First-principles data

Task: estimate the r2SCAN+rVV10//rev-vdW-DF2 result for CH₃CH(CH₃)OH* → CH₃C(CH₃)OH* + H* on Ru(0001) precovered with 1.3 hfac nm⁻² (1.59 nm² cell, hfac: hexafluoroacetylacetonate) (remark: the same calculation in rev-vdW-DF2 missed its lab check on clean surfaces' barriers; any barrier to entering the layer is left out).
Answer: E_TS − E(gas-phase reactant) -0.70 eV

Task: estimate the optB88-vdW//rev-vdW-DF2 result for the dissociation of adsorbed MoO₂I₂ into adsorbed MoOI₂ and O on NH-precovered Mo(110) (10.7 NH per nm²) (1.12 nm² cell) (remark: the same calculation in rev-vdW-DF2 missed its lab check on clean surfaces' barriers; the saddle has no imaginary mode on a rigid slab; the layer rearranges into a higher form than its reference, and a lower one may exist).
Answer: E_TS − E(gas-phase reactant) -2.68 eV and transition-state energy relative to that on the clean surface, both referenced to the gas phase 3.07 eV

Task: estimate the r2SCAN+rVV10//rev-vdW-DF2 result for HCOOH(ads) → COOH(ads) + H(ads) on acetylacetonate-covered Rh(111) (1.9 ligands/nm²) (1.57 nm² cell, acac: acetylacetonate) (remark: the same calculation in rev-vdW-DF2 missed its lab check on clean surfaces' barriers; any barrier to entering the layer is left out; the slab's lower magnetic state isn't used).
Answer: E_TS − E(gas-phase reactant) -0.72 eV

Q: What does rev-vdW-DF2 give for the reaction Ni(Me-amd)2* → Ni(CH3NC(CH3)NCH2)(Me-amd)* + H* on Ni/Si-terminated NiSi(111) precovered with 2.6 Si per nm² (1.54 nm² cell, Me-amd: N,N'-dimethylacetamidinate) (remark: this method missed its lab check on clean surfaces' barriers; the saddle has no imaginary mode on a rigid slab; DFT didn't follow the whole path)?
A: The E_TS − E(gas-phase reactant) is -1.30 eV.

Task: estimate the r2SCAN+rVV10//rev-vdW-DF2 result for Ir(CH₂CHCH₂)(CO)₃* → Ir(CH₂CHCH₂)(CO)₂* + CO* on CH₂CHCH₂-precovered Ir(211) (2.2 CH₂CHCH₂/nm²) (1.82 nm² cell) (remark: the same calculation in rev-vdW-DF2 missed its lab check on clean surfaces' barriers).
Answer: E_TS − E(gas-phase reactant) -3.79 eV

Task: estimate the RPBE//rev-vdW-DF2 result for the reaction Ni(tmeda)Cl2* → Ni(tmeda)Cl* + Cl* on Al/Ni-terminated NiAl(110) precovered with 21.9 Ni per nm² (1.64 nm² cell, tmeda: tetramethylethylenediamine) (remark: may include the slab's own magnetism; may be bound too weakly, as this method favours another spin; further bonds break past the saddle).
Answer: E_TS − E(gas-phase reactant) -0.72 eV and transition-state energy relative to that on the clean surface, both referenced to the gas phase -1.01 eV

Q: What does rev-vdW-DF2 give for SiHCl₃* → SiCl₃* + H* on Br-precovered, Si-terminated tetragonal WSi₂(112) (6.4 Br/nm²) (1.24 nm² cell) (remark: this method missed its lab check on clean surfaces' barriers; the layer has a lower arrangement that the search missed; the barrier may be too high, as the path starts above the reactants' lowest state; the surface itself rearranges; the layer rearranges into a higher form than its reference, and a lower one may exist)?
A: The E_TS − E(gas-phase reactant) is 1.23 eV and the transition-state energy relative to that on the clean surface, both referenced to the gas phase is 1.17 eV.

Q: What does optB88-vdW//rev-vdW-DF2 give for TiBr₄* → TiBr₃* + Br* on Si-terminated C54-TiSi₂(111) with 17.6 H/nm² preadsorbed (1.36 nm² cell) (remark: the same calculation in rev-vdW-DF2 missed its lab check on clean surfaces' barriers; the layer has a lower arrangement that the search missed; the surface itself rearranges; the search may have missed a lower arrangement of the layer; may include a further rebuilding of the surface)?
A: The E_TS − E(gas-phase reactant) is 0.22 eV.